{"compound": "MgSnTe2", "space_group": "R-3m", "method": "BEEF-vdW", "formation enthalpy [eV atom⁻¹]": -0.53}
{"compound": "BeZnI4", "space_group": "I222", "method": "rVV10", "formation enthalpy [eV atom⁻¹]": -0.86}
{"compound": "Ba3La", "space_group": "Pmm2", "method": "r²SCAN", "formation enthalpy [eV atom⁻¹]": 0.17}
{"compound": "Ca8Cu3Ag", "space_group": "P422", "method": "PET-MAD-S 1.6 (machine-learned potential)", "formation enthalpy [eV atom⁻¹]": -0.05}
{"compound": "TaNbRu3Co3", "space_group": "P4mm", "method": "SevenNet-0 (machine-learned potential)", "formation enthalpy [eV atom⁻¹]": -0.15}
{"compound": "Ba2Zn3S5", "space_group": "Cmmm", "method": "GGA-PBEsol", "formation enthalpy [eV atom⁻¹]": -1.07}
{"compound": "InGaSSe", "space_group": "Pm", "method": "SCAN+rVV10", "formation enthalpy [eV atom⁻¹]": -0.64}
{"compound": "RbNa2TeH", "space_group": "P4/mmm", "method": "r²SCAN", "formation enthalpy [eV atom⁻¹]": -0.71}
{"compound": "Ca3VO4", "space_group": "P2/c", "method": "GGA-PBEsol", "formation enthalpy [eV atom⁻¹]": -2.67}
{"compound": "AgScSe2", "space_group": "I-42d", "method": "r2SCAN+SOC", "formation enthalpy [eV atom⁻¹]": -1.15}
{"compound": "Ga4N2PAs", "space_group": "P3m1", "method": "r²SCAN", "formation enthalpy [eV atom⁻¹]": -0.25}
{"compound": "Au2CdI4", "space_group": "P-42m", "method": "GGA-PBEsol", "formation enthalpy [eV atom⁻¹]": -0.35}
{"compound": "Pb2SrS3", "space_group": "P-3m1", "method": "GGA-PBEsol", "formation enthalpy [eV atom⁻¹]": -1.10}
{"compound": "CoCu8", "space_group": "I4/mmm", "method": "r2SCAN+rVV10", "formation enthalpy [eV atom⁻¹]": 0.06}
{"compound": "Al6P2AsSb3", "space_group": "P3m1", "method": "AM05", "formation enthalpy [eV atom⁻¹]": -0.21}
{"compound": "Rh2PdSb", "space_group": "I4/mmm", "method": "PET-MAD-S 1.6 (machine-learned potential)", "formation enthalpy [eV atom⁻¹]": -0.30}
{"compound": "ZrMo5", "space_group": "P4/mmm", "method": "PET-OMat-S (machine-learned potential)", "formation enthalpy [eV atom⁻¹]": -0.02}
{"compound": "MnHg3Se4", "space_group": "P-42m", "method": "r²SCAN", "formation enthalpy [eV atom⁻¹]": -0.42}
{"compound": "Pd2NiAl3", "space_group": "P4/mmm", "method": "r2SCAN+rVV10", "formation enthalpy [eV atom⁻¹]": -0.81}
{"compound": "ZnSnAsSb", "space_group": "R3m", "method": "PBEsol+D3(BJ)", "remark": "doubtful: it includes the strain energy of another functional's geometry", "formation enthalpy [eV atom⁻¹]": 0.02}
{"compound": "Ag2In2SeS3", "space_group": "Pm", "method": "MS0", "formation enthalpy [eV atom⁻¹]": -0.36}
{"compound": "Y2InS", "space_group": "R-3m", "method": "r²SCAN", "formation enthalpy [eV atom⁻¹]": -1.45}
{"compound": "Al4NP2As", "space_group": "P-4m2", "method": "PET-OMat-S (machine-learned potential)", "formation enthalpy [eV atom⁻¹]": -0.59}
{"compound": "Li2PbGeSe3S", "space_group": "Cm", "method": "PET-OMat-S (machine-learned potential)", "formation enthalpy [eV atom⁻¹]": -0.76}